First-principles data

r²SCAN+rVV10 run on P42/nmc tetragonal Hf0.5Zr0.5O2, Gd on 6.25% of cation sites, compensating O vacancies on 1.56% of O sites, clamped to the polar phase's (001) plane at 0% biaxial strain, in its own lowest orientation, one quasi-random Hf15Zr15Gd2O63 cell (remark: not checked against measurements; the tetragonal cell is distorted, and is tetragonal only on average) finished: mean optical permittivity = 4.83
DFT-r2SCAN run on non-defect O atom near the interface of a-In3GaZn2O8 with an a-Al2O3 overlayer, 0.4 Å into the amorphous Al2O3 from interface 1, total charge +1, reaction: O-H → H on another O, sought towards the channel's middle (remark: one path at one site in one model; not checked against measurements) finished: forward barrier = 0.04 eV, reverse barrier = 0.96 eV, reaction energy (final less initial state) = -0.92 eV
DFT-PBEsol run on polar orthorhombic (Pca21) ZrO2 with Gd on 6.25% of the cation sites and compensating vacancies on 1.56% of the O sites, (111) film at -1% biaxial strain, one quasi-random Zr30Gd2O63 cell, uniform polarization reversal through the tetragonal structure (remark: the same calculation in r2SCAN+rVV10 missed its lab check; real films switch at far lower fields) finished: intrinsic coercive field from the path's steepest slope (forward) = 7.5 MV/cm, intrinsic coercive field from the path's steepest slope (backward) = 5.0 MV/cm
optB88-vdW//rev-vdW-DF2 run on MoF3 on Mo(110) (remark: the same calculation in rev-vdW-DF2 missed its lab check; some starts fell apart, so it may be short-lived) finished: adsorption energy (negative if bound) = -4.26 eV, formation energy (against Mo(s), HF(g) and H2(g)) = -3.09 eV